Calculated properties

Crystal & Case & Functional & Remark & Energy relative to the polar form [meV per 4-atom cell] \\
\hline
SnS-structured monolayer SnGeSeTe with Ge and Se uppermost and Sn and Te lowermost & PE phase, fully optimized cell & r2SCAN+rVV10 & not checked against measurements; the gap closes away from the polar form, so it's sensitive to the k-mesh & 224.30 \\
SnS-type Si2STe monolayer, SiS side up and SiTe side down & paraelectric phase, on the ferroelectric lattice & r2SCAN+rVV10 & not checked against measurements; the gap closes away from the polar form, so it's sensitive to the k-mesh & 752.08 \\
SnS-type GeSe monolayer & at +4% strain along the armchair axis with the other axis held, in a form that is relaxed from a start with the two planes slid opposite ways, and the metals close together between the chalcogens, on the polar form's lattice & DFT (PBEsol) & not checked against measurements & 36.46 \\